{"compound": "ZrCoZn(101̄0) slab", "space_group": "P6̄2m, No. 189", "system": "5.9 Å thick layer", "method": "MVS", "density of states N(E) averaged over approximately EF ± 0.2 eV [states/eV per atom]": 0.857}
{"compound": "Ba4Sr4Ca5", "space_group": "I4/m", "system": "(101) surface, 5.5 Å film", "method": "r2SCAN meta-GGA", "density of states N(E) averaged over approximately EF ± 0.2 eV [states/eV per atom]": 1.522}
{"compound": "thorium mononitride (ThN)", "system": "(001) film, ca. 13 Å thick, outermost thorium exchanged for scandium", "method": "HISS", "density of states N(E) averaged over approximately EF ± 0.2 eV [states/eV per atom]": 0.142}
{"compound": "bcc strontium", "method": "r2SCAN+rVV10", "density of states N(E) averaged over approximately EF ± 0.2 eV [states/eV per atom]": 1.566, "mean carrier speed at the Fermi energy [10⁵ m/s]": 2.869}
{"compound": "V₅Si(010) slab", "space_group": "Cmmm, No. 65", "system": "12.2 Å thick layer", "method": "r2SCAN meta-GGA", "density of states N(E) averaged over approximately EF ± 0.2 eV [states/eV per atom]": 1.069}
{"compound": "La₆In₂Sb(101̄0) slab", "space_group": "P6̄2m, No. 189", "system": "22.6 Å thick layer", "method": "v2-sregTM", "density of states N(E) averaged over approximately EF ± 0.2 eV [states/eV per atom]": 1.499}
{"compound": "Zr₂WGe₂(100) slab", "space_group": "P4/mbm, No. 127", "system": "13.6 Å thick layer", "method": "TASK", "density of states N(E) averaged over approximately EF ± 0.2 eV [states/eV per atom]": 0.532}
{"compound": "NiIn6Bi2", "space_group": "P-62m", "system": "(10-10) surface, 6.9 Å film", "method": "HISS", "remark": "doubtful", "density of states N(E) averaged over approximately EF ± 0.2 eV [states/eV per atom]": 0.346}
{"compound": "AuCu5", "space_group": "P-62m", "system": "(10-10) surface, 3.9 Å film", "method": "GGA-PBEsol", "remark": "doubtful", "density of states N(E) averaged over approximately EF ± 0.2 eV [states/eV per atom]": 0.334}
{"compound": "VCr₈(100) slab", "space_group": "I4/mmm, No. 139", "system": "12.7 Å thick layer", "method": "r2SCAN+rVV10", "remark": "doubtful: a missing or small moment may come from starting with too little spin, or none", "density of states N(E) averaged over approximately EF ± 0.2 eV [states/eV per atom]": 0.901}
{"compound": "BaCuGa₂", "space_group": "Cmcm, No. 63", "method": "HSE12s", "density of states N(E) averaged over approximately EF ± 0.2 eV [states/eV per atom]": 0.403}
{"compound": "Sc₃SiN(100) slab", "space_group": "P4/mbm, No. 127", "system": "12.1 Å thick layer", "method": "r2SCAN meta-GGA", "density of states N(E) averaged over approximately EF ± 0.2 eV [states/eV per atom]": 0.839}
{"compound": "RuIrCu", "system": "(101) film, ca. 10 Å thick, outermost copper exchanged for silver", "method": "HSE06 hybrid DFT", "density of states N(E) averaged over approximately EF ± 0.2 eV [states/eV per atom]": 0.658}
{"compound": "Co₂WSi₂", "space_group": "I4/mmm, No. 139", "method": "HSE12s", "density of states N(E) averaged over approximately EF ± 0.2 eV [states/eV per atom]": 0.334}
{"compound": "TaWAu(100) slab", "space_group": "P4/nmm, No. 129", "system": "8.2 Å thick layer", "method": "HSE06 hybrid DFT", "density of states N(E) averaged over approximately EF ± 0.2 eV [states/eV per atom]": 0.508}
{"compound": "Sc₅Ru₄In(101) slab", "space_group": "P4/mmm, No. 123", "system": "12.6 Å thick layer", "method": "r2SCAN meta-GGA", "density of states N(E) averaged over approximately EF ± 0.2 eV [states/eV per atom]": 0.697}
{"compound": "TaS₅", "space_group": "P2₁/m, No. 11", "system": "sheet, 1 ML", "method": "r2SCAN+D3(BJ)", "density of states N(E) averaged over approximately EF ± 0.2 eV [states/eV per atom]": 0.258}
{"compound": "h-ScRuSi(101̄0) slab", "system": "17.8 Å thick layer", "method": "r2SCAN+SOC", "density of states N(E) averaged over approximately EF ± 0.2 eV [states/eV per atom]": 0.365}
{"compound": "Ta2Fe3Co", "system": "(10-10) film, about 12 Å thick (on the ordered crystal's own axes), with Mn for the outermost Fe", "method": "vdW-DF2", "density of states N(E) averaged over approximately EF ± 0.2 eV [states/eV per atom]": 1.352, "spin polarization near the Fermi level [%]": -5.17, "maximum spin magnetic moment on a single atom [Bohr magnetons]": 2.666}
{"compound": "Cu₆InSn(112̄0) slab", "space_group": "P6̄m2, No. 187", "system": "5.4 Å thick layer", "method": "GGA-PBEsol", "density of states N(E) averaged over approximately EF ± 0.2 eV [states/eV per atom]": 0.360}
{"compound": "WMo2Si6", "space_group": "Fmmm", "method": "r2SCAN meta-GGA", "density of states N(E) averaged over approximately EF ± 0.2 eV [states/eV per atom]": 0.066}
{"compound": "Cr₂Co(110) slab", "space_group": "I4/mmm, No. 139", "system": "8.5 Å thick layer", "method": "HSE12", "density of states N(E) averaged over approximately EF ± 0.2 eV [states/eV per atom]": 0.461}
{"compound": "MgLa2Zn", "space_group": "P4/mmm", "system": "(110) surface, 5.3 Å film", "method": "r2SCAN+SOC", "density of states N(E) averaged over approximately EF ± 0.2 eV [states/eV per atom]": 0.838}
{"compound": "Nb₂AuC", "space_group": "R3m, No. 160", "method": "r2SCAN meta-GGA", "density of states N(E) averaged over approximately EF ± 0.2 eV [states/eV per atom]": 0.659, "mean carrier speed at the Fermi energy [10⁵ m/s]": 4.045}